compound, space group, system, method, remark, result
Pt3B2, R-3c, -, "phonons alone in r²SCAN, at 300 K", -, r2SCAN electron mean free path at 300 K 20.5 nm
CoErGe, "P-62m, No. 189", "j: 1.0, double counting: fixed, bands: r2scan, kelvin: 600", "r²SCAN+DMFT at 600 K with J = 1 eV and a fixed double counting, paramagnetic, with an assumed rate for phonons", with mostly assumed scattering, electrical resistivity ρ of the paramagnetic phase at 600 K from DMFT 130 μΩ-cm